First-principles data

Crystal; Symmetry; System; Theory; Remark; Result
monoclinic hafnium oxide; P21/c; S_O–Sr_Hf complex, charge -2, on the O site with 3 Hf at 2.04 to 2.14 Å, atom: Sr with 6 O at 2.28 to 2.51 Å and 1 S at 2.77 Å, part of the defect; HSE06 ΔSCF on r2SCAN geometries; such values missed their lab check, which had only other elements; core-level Sr 3d binding-energy shift (relative to Sr on Hf's site at charge -2) 0.19 eV
the reaction Co(tmeda)Cl2* → CoCl2* + tmeda* on Si-terminated CoSi2(111) precovered with 16.1 Si per nm²; -; 1.49 nm² cell, tmeda: tetramethylethylenediamine; r2SCAN+rVV10//rev-vdW-DF2; "the same calculation in rev-vdW-DF2 missed its lab check on clean surfaces' barriers; the clean surface was searched harder than the layer; only an estimate, as no saddle converged; a reactant or product has no intact minimum"; energy of the transition state less that on the clean surface, both relative to the gas -0.02 eV
a-GaZnO (Ga:Zn = 1:2); -; "O atom (bonded to 2 Ga and 1 Zn; 2.84 Å from the defect) at interstitial H (charge -1; as a hydroxyl; nearest metals Zn at 2.5 Å, Zn at 2.6 Å, Ga at 2.7 Å, Zn at 2.7 Å and Ga at 2.7 Å)"; DFT (r2SCAN); "such values missed their lab check; a learned potential made the glass; metals trap two of the electrons, and in HSE06 such forms are almost never as stable as charge +1; includes a lasting rearrangement of the glass"; "quadrupole coupling C_Q of ¹⁷O 5.66 MHz; field-gradient asymmetry η 0.50"
V_O with 2 added H near the m-HfO2(001)/a-SiO2 interface; -; 2.0 Å into the a-SiO2 from interface 1; hybrid DFT (HSE06); "one site in one model; a nearby site is lower; a lower state of another sort isn't counted; not checked against measurements"; "binding energy (positive if bound) relative to 2 free H atoms (charge 0 before and after) 4.91 eV; binding energy (positive if bound) relative to 2 free H atoms (Fermi level at the CBM of monoclinic HfO2) 4.91 eV"